- Zn2Cd5Se2Te5 (R3m, no. 160), +1.6% uniaxial strain along [0001]: Stillinger-Weber (force field) atomic volume 30.6 Å³/atom